Simulation summary

compound; symmetry; case; theory; remark; result
diamond-cubic Ge; Fd-3m; C on Ge's site next to interstitial H, net spin 1 μB at charge 0 and 0 μB at charge -1, in a metastable form at charge -1; r2SCAN meta-GGA; this method missed its lab check; "transition level above valence band (0/-1) 0.39 eV; transition level below conduction band (0/-1) 0.06 eV"
single Ca impurity atom in a bond-switched amorphous SiO2 network at ordinary density; -; mean over cells' lowest sites; r2SCAN meta-GGA; "not checked against measurements; the glass is a bond-switching model"; transition level above valence band (+2/0) 3.84 eV
4H-silicon carbide; -; interstitial Ta (Ta_i), net spin 0 μB at charge +1 and 1 μB at charge 0; r2SCAN meta-GGA; this method missed its lab check; "transition level above valence band (+1/0) 1.96 eV; transition level below conduction band (+1/0) 0.64 eV"
Mn_W in free-standing monolayer 2H-WSe2; -; -; rev-vdW-DF2; such values missed their lab check; "transition level above valence band (-1/-2) 2.27 eV; transition level below conduction band (-1/-2) -0.67 eV; transition level relative to the vacuum level (-1/-2) -3.04 eV"
an adatom of Ni on free-standing monolayer 1T-HfSe2; -; -; r2SCAN+rVV10; "the same atoms are lower as another defect; such values missed their lab check"; "transition level above valence band (+1/0) 0.04 eV; transition level below conduction band (+1/0) 0.91 eV; transition level relative to the vacuum level (+1/0) -5.86 eV"
zinc-blende InP; F-43m; vacancy of P, in its lowest form at each charge; HSE06 hybrid DFT; -; "transition level above valence band (+3/+1) 0.26 eV; pressure coefficient of the transition level's height above the valence band (+3/+1) -114 meV/GPa; pressure coefficient of the transition level's depth below the conduction band (+3/+1) 203 meV/GPa"
aluminum nitride; -; C incorporated on the N sublattice (CN); HSE06 hybrid DFT; "a charge may not be stable; the host's gap may be too narrow; not checked against measurements"; "transition level above valence band (+4/+3) 0.18 eV; transition level below conduction band (+4/+3) 5.41 eV; transition level above valence band (+3/+1) 0.20 eV; transition level below conduction band (+3/+1) 5.40 eV"
silicon; -; H-Sn pair (H_i–Sn_Si), net spin 1 μB at charge 0 and 0 μB at charge -1; HSE06 hybrid DFT; one charge is never the lowest (negative U); "transition level above valence band (0/-1) 0.58 eV; transition level below conduction band (0/-1) 0.56 eV"
ferroelectric orthorhombic hafnium oxide; -; H-F pair (H_i–F_O), in its lowest form at each charge; r2SCAN meta-GGA; "the pair may not be bound; not checked against measurements"; "transition level above valence band (+2/0) 2.99 eV; pressure coefficient of the transition level's height above the valence band (+2/0) 0 meV/GPa; pressure coefficient of the transition level's depth below the conduction band (+2/0) 11 meV/GPa"
gallium nitride; -; Au incorporated on the Ga sublattice (AuGa), net spin 3 μB at charge +1 and 2 μB at charge 0; HSE06 hybrid DFT; -; "transition level above valence band (+1/0) 0.83 eV; transition level below conduction band (+1/0) 2.38 eV"
Sb replacing one Sn atom in isolated 1L puckered SnS; -; -; r2SCAN+rVV10; "an unsure charge correction; such values missed their lab check"; "transition level above valence band (-1/-2) 2.31 eV; transition level below conduction band (-1/-2) -0.44 eV; transition level relative to the vacuum level (-1/-2) -2.65 eV"
hexagonal lanthanum oxide; -; vacancy-F pair (VLa–FO), in its lowest form at each charge; DD-r2SCAN; not checked against measurements; "transition level above valence band (-3/-4) 5.83 eV; pressure coefficient of the transition level's height above the valence band (-3/-4) 22 meV/GPa; pressure coefficient of the transition level's depth below the conduction band (-3/-4) -19 meV/GPa"